Simulation summary

- hydroxylated bixbyite Y2O3(111) (3.1 bridging OH/nm²) after adsorption of 0.5 HCl/nm², cell area 1.94 nm²: r2SCAN+rVV10 mean Bader charge (added Cl bonded to 3 Y) -0.83 e, mean Cl-Y bond length (added Cl bonded to 3 Y) 2.985 Å
- β-Si3N4(0001) (6.0 OH/nm², 6.0 NH/nm²) after uptake of 2.7 HF/nm², cell area 1.50 nm²: r2SCAN+rVV10 (remark: a rebuilt layer, which a real surface needn't reach; the starting surface has a lower form) mean Bader charge (added H bonded to 1 N) 0.39 e, mean H-N bond length (added H bonded to 1 N) 1.013 Å
- (10-10) surface of GaN, capped with one OH per top-layer Ga and one H per top-layer N, in which 4.1 OH per nm² have been replaced by Cl, cell area 0.99 nm²: r2SCAN+rVV10 mean Bader charge (added Cl bonded to 1 Ga) -0.62 e, mean Cl-Ga bond length (added Cl bonded to 1 Ga) 2.169 Å
- O/Cl:Ge(100)-(2×1) (one Cl on every dimer atom, 1.6 O nm⁻²), cell area 1.28 nm²: r2SCAN+rVV10 (remark: a rebuilt layer, which a real surface needn't reach) mean Bader charge (added O bonded to 2 Ge) -1.24 e, mean O-Ge bond length (added O bonded to 2 Ge) 1.775 Å